Calculated properties

Task: estimate the PET-MAD-S 1.6 (machine-learned potential) result for Ba2H2BrCl3 [Pm, No. 6].
Answer: K_0 31 GPa

Task: estimate the HSE06 result for tantalum-site yttrium (Y_Ta) in Ba2BiTaO6 [R-3, No. 148] (site fraction 1/4) (remark: doubtful).
Answer: M_tot per cell 2 μB

Q: What does r2SCAN-L give for FeCo2Al4 [I4/mmm, No. 139]?
A: The near-Fermi-level density of states (DOS, window half-width ≈ 0.4 eV) is 0.406 states/eV per atom, the electron spin polarization in an energy window around E_F is 10.81 % and the highest spin moment of any atom is 0.573 μB.

Task: estimate the r2SCAN+SOC result for Si substituting for Ga (5-fold site) in Ba2CuGa3Al4 [C222] (1 in 9).
Answer: near-Fermi-level density of states (DOS, window half-width ≈ 0.4 eV) 0.325 states/eV per atom

Q: What does BLYP give for the CrB-type ZrSi (100) surface (d_slab = 5.6 Å) (remark: doubtful: it includes the strain energy of another functional's geometry)?
A: The surface energy per unit area is 1.72 J/m².

Q: What does rev-vdW-DF2 give for nitrogen-site phosphorus (P_N) in Ta3Ga2N [P4_132, No. 213] (P doping level: 25%) (remark: doubtful: the average over energy may be far from the value at the Fermi level itself, and can even change the other way)?
A: The near-Fermi-level density of states (DOS, window half-width ≈ 0.4 eV) is 0.433 states/eV per atom.

Task: estimate the PET-OMat-S (machine-learned potential) result for a neutral Al vacancy (site 5 of 6) in NiAgCu2Al6 [Cm] (30-atom cell, from the pure elements).
Answer: ΔE_f 0.85 eV

Task: estimate the HSE06 result for neutral carbon on the nitrogen site (C_N) in a sheet of NiCuC4N4 (supercell size: 20 atoms).
Answer: E_vac − E_CBM 5.50 eV